Simulation summary

TASK predicts that a near-interface Si dangling bond with three C neighbours in SiO2 on the polar 4H-SiC surfaces (Si-face (0001) 4H-SiC under study at interface 1 with SiO2, defect depth 0.8 Å in the 4H-SiC) (remark: one site in one model; the same calculation in HSE06 failed its lab check) has a (+1/0) charge transition level above the VBM of 4H-SiC of 1.47 eV.